Calculated properties

PBEsol on HSE06 geometries predicts that a defect pair of Mg replacing B and a N-site vacancy (Mg_B–V_N) in h-BN (at the measured lattice, charge +1, spin 1/2, about Cs symmetry, nucleus: B with 3 N at 1.42 to 1.44 Å, 1.42 Å from the atom with the most spin, mean of 2 alike) has an isotropic ¹¹B hyperfine coupling constant of -7.45 MHz, an axial part b of the boron-11 hyperfine tensor (where A∥ = a + 2b) of 2.22 MHz, an e²qQ/h for ¹¹B of 3.50 MHz and a spin density integrated over the atom's Voronoi cell of 0.004 electrons.